- tetragonal Ga1 Ir2 Li2 Si1 Ti2 in No. 115: DFT-r2SCAN principal EFG component Vzz at the Ir site 6.92 ×10²¹ V/m², Ir-site field-gradient asymmetry parameter 0.46, magnitude of e²qQ/h at the Ir site 136 MHz, frequency of the uppermost Ir NQR line 70.6 MHz
- Sb(0001) coating on TiO₂(100) (rutile type): r²SCAN+rVV10 (remark: this method failed a lab check: a work of adhesion's change between two substrates) separation work 0.30 J/m2, work of adhesion Wad (at most 2γ_metal) 0.30 J/m2, contact angle 90 deg